| formula | symmetry | case | functional | surface energy [J m-2] |
|---|---|---|---|---|
| LuNiGe(210) surface | Pnma, orthorhombic | spin-paired calculation | DFT (r2SCAN) | 1.6 |
| TaIr4Si(001) surface | P2_1/m, monoclinic | - | DFT (r2SCAN) | 1.8 |